## Cr<sub>2</sub>CoV<sub>6</sub>O<sub>18</sub> (P-1)
PBE+U results
largest spin moment on one atom: 2.920 μB